At the r²SCAN level, orthorhombic AlAg3La2 [No. 69] shows a resistivity times mean free path along worst axis of 18.2 ×10⁻¹⁶ Ω m².